Calculated properties

A neutral Te vacancy defect (site 3 of 4) in ordered W0.25Mo0.75SeTe (P3m1) (cell size N_atoms = 36) was studied in HSE06@PBE, where its calculated largest spacing between adjacent energy levels near the Fermi level equals 0.538 eV and its calculated energy separation between the highest filled and lowest empty states equals 0.538 eV.
Experiment gives undoped ZnS (2H, P63mc) a band gap of 3.91 eV (2 K, gap at Gamma). Within HSE06@PBE, a Se substitutional on S in 2H-zinc sulfide (substitution level 1/18) is found to have a calculated largest spacing between adjacent energy levels near the Fermi level of 3.219 eV and a calculated energy separation between the highest filled and lowest empty states of 3.219 eV.
AlNa3P2 (C2/c) was studied in hybrid DFT (HSE06), where its calculated largest spacing between adjacent energy levels near the Fermi level equals 2.234 eV and its calculated energy separation between the highest filled and lowest empty states equals 2.234 eV.
In3GaSe3S (P3m1) was studied in vdW-DF-C09, where its calculated largest spacing between adjacent energy levels near the Fermi level equals 0.370 eV and its calculated energy separation between the highest filled and lowest empty states equals 0.370 eV.
Experimentally, undoped Ga2Se3 (β, Cc) has a band gap of 1.96 eV (300 K, indirect, electroabsorption). Within MS2, Ge substituting for Ga (site 1 of 2) in beta-Ga2Se3 (Cc) (8.33% Ge) (remark: doubtful: the moment doesn't fit the electron count, so bands are partly filled on this k-mesh) is found to have a calculated largest spacing between adjacent energy levels near the Fermi level of 0.623 eV and a calculated energy separation between the highest filled and lowest empty states of 0.000 eV.
Experimentally, undoped BN (hexagonal, P63/mmc) has a band gap of 6.0 eV (direct). A neutral B vacancy defect in boron nitride (BN) (I-4m2) (biaxial ε∥ = -2% on (001), 32 atoms/cell) was studied in hybrid DFT (HSE06), where its calculated largest spacing between adjacent energy levels near the Fermi level equals 3.235 eV, its calculated energy separation between the highest filled and lowest empty states equals 1.659 eV, its total spin magnetic moment of the cell equals 2.997 μB and its largest single-site spin moment (m_max) equals 0.483 μB.
A neutral Y self-interstitial in beta-yttrium disilicate (C2/m) (cell size N_atoms = 33) was studied in r2SCAN+D3(BJ), where its calculated largest spacing between adjacent energy levels near the Fermi level equals 4.216 eV and its calculated energy separation between the highest filled and lowest empty states equals 0.272 eV.
A C substitutional on N (site 8 of 8) in ordered Si2.5Ge0.5N4 (Pm) (C doping level: 6.25%) was studied in DFT (PBEsol), where its calculated largest spacing between adjacent energy levels near the Fermi level equals 2.830 eV and its calculated energy separation between the highest filled and lowest empty states equals 0.334 eV.